Calculated properties

Within r2SCAN+rVV10 shifted to the HSE06 gap, C18H18OSi (P21) is found to have a threshold energy for direct absorption of 1 per micrometer of 4.02 eV, a calculated E_onset − E_g of 0.04 eV, a threshold energy for direct absorption of 10 per micrometer of 4.08 eV, a direct-transition absorption coefficient α(589 nm) of 0.00 per μm and an ideal solar cell efficiency for a 0.5 μm thick absorber with direct absorption only of 0.0 %.

Within r²SCAN, Hf2Pt2Au (P4/mbm) is found to have a distance between the nearest hafnium and platinum atoms of 2.69 Å and a distance between the nearest platinum and gold atoms of 2.92 Å.

Within r²SCAN, Ca2Ir2Zn (C2/c) is found to have a d_NN(Ir–Ir) of 2.52 Å, a distance between the nearest iridium and zinc atoms of 2.54 Å and a distance between the nearest calcium and iridium atoms of 2.98 Å.

Within r²SCAN, Pd4ZnIn3 (P4/mmm) is found to have a per-atom electron population of the occupied In(5p) states of 2.1 and an occupied In 5p band centre relative to E_F of -3.96 eV.

C14H30N8O4Pt (P-1) was studied in r2SCAN+rVV10, where its per-atom electron population of the occupied Pt(5d) states equals 8.5, its centroid of the occupied Pt 5d PDOS (E_VBM = 0) equals -1.94 eV, its per-atom electron population of the occupied C(2p) states equals 2.6, its centroid of the occupied C 2p PDOS (E_VBM = 0) equals -6.25 eV, its per-atom electron population of the occupied O(2p) states equals 4.6 and its centroid of the occupied O 2p PDOS (E_VBM = 0) equals -4.23 eV.

Within r²SCAN, FrAg2F7 (C2/c) is found to have a distance between the nearest silver and fluorine atoms of 1.90 Å and a distance between the nearest francium and fluorine atoms of 3.06 Å.

CaSb2F12 (P-1) was studied in r2SCAN+rVV10 shifted to the HSE06 gap, where its refractive index in the long-wavelength limit equals 1.44, its ε_∞ equals 2.08, its 589 nm refractive index equals 1.45, its birefringence Δn at long wavelengths equals 0.008, its birefringence at 589 nm equals 0.009 and its ν_d equals 86.

Within r²SCAN, Ag2PdP2O7 (C2/c) is found to have an elastic stiffness constant C11 of 119 GPa, an elastic stiffness constant C12 of 55.1 GPa, an elastic stiffness constant C13 of 82.9 GPa, an elastic stiffness constant C22 of 66.2 GPa, an elastic stiffness constant C23 of 57.6 GPa and an elastic stiffness constant C33 of 112 GPa.

Cs2AgBr3Cl (Amm2) was studied in HSE06, where its calculated band gap equals 1.4 eV.

SrLaVO4 (I4mm) was studied in HSE06, where its size of the largest magnetic moment inside any vanadium atomic sphere equals 1.44 μB.

Within HSE06, SrEu2PdO5 (P4/mbm) is found to have a calculated band gap of 2.3 eV.

Within r2SCAN+rVV10 shifted to the HSE06 gap, C6H18Cl2N6Pt (P21/c) is found to have a threshold energy for direct absorption of 1 per micrometer of 4.34 eV, a calculated E_onset − E_g of 0.06 eV, a threshold energy for direct absorption of 10 per micrometer of 5.87 eV, a direct-transition absorption coefficient α(589 nm) of 0.00 per μm and an ideal solar cell efficiency for a 0.5 μm thick absorber with direct absorption only of 0.0 %.

Within r²SCAN, Li2(NH3BH3)(BH4)2 (Pnma) is found to have a distance between the nearest nitrogen and hydrogen atoms of 1.02 Å, a distance between the nearest boron and hydrogen atoms of 1.21 Å and a distance between the nearest lithium and hydrogen atoms of 1.95 Å.

Within r2SCAN + spin-orbit coupling, FeRuPtAl (F-43m) is found to have a magnetization due to electron spin of 0.97 T.

Within HSE06, PdRhO4 (Fdd2) is found to have a calculated band gap in one spin channel of 1.45 eV.

Within r2SCAN+U+rVV10, NaPuVCl6 (P-31c) is found to have a distance between the nearest vanadium and chlorine atoms of 2.50 Å, a distance between the nearest plutonium and chlorine atoms of 2.72 Å and a distance between the nearest sodium and chlorine atoms of 2.79 Å.